DFT results

- Ca3La6BiP2S6 in R-3, (2-1-16) surface: DFT-r2SCAN electron work function 2.55 eV
- Ni2Be6Si(100) surface in I41/amd, spin-unpolarized: DFT-r2SCAN electron work function 4.32 eV